NiNb2 (space group No. 140); r²SCAN, at 300 K with vibrations; equilibrium volume at 300 K (r2SCAN + phonons): 15.68 Å^3/atom
AlIn3N4 (space group No. 121); r²SCAN+rVV10, at 300 K with vibrations; equilibrium volume at 300 K (r2SCAN + phonons): 14.11 Å^3/atom
NaBC (space group P63/mmc); r²SCAN+rVV10, at 300 K with vibrations; equilibrium volume at 300 K (r2SCAN + phonons): 9.55 Å^3/atom
Co4Mn4SbAs3 (space group No. 215); r²SCAN, at 300 K with vibrations; equilibrium volume at 300 K (r2SCAN + phonons): 15.00 Å^3/atom
B21O24N5 (space group No. 5); r²SCAN, at 300 K with vibrations; equilibrium volume at 300 K (r2SCAN + phonons): 17.33 Å^3/atom
Ba4Re6O19 (space group I23); r²SCAN, at 300 K with vibrations; equilibrium volume at 300 K (r2SCAN + phonons): 14.39 Å^3/atom
Ti3B4N (space group No. 166); r²SCAN, at 300 K with vibrations; equilibrium volume at 300 K (r2SCAN + phonons): 8.89 Å^3/atom
SnGa2ZnAs4 (space group No. 82); r²SCAN+rVV10, at 300 K with vibrations; equilibrium volume at 300 K (r2SCAN + phonons): 23.86 Å^3/atom